Compound, Symmetry, System, Functional, Result
Al1 B1 Ga2 N4, #187, -, rev-vdW-DF2, lattice constant a 3.060 Å; lattice constant c 13.99 Å; density 3.414 g/cm³; mean distance to the nearest neighbour 1.767 Å
Al1 Ga1 In2 N4, #156, at 3 gigapascals, WC, volume 12.9 Å³ per atom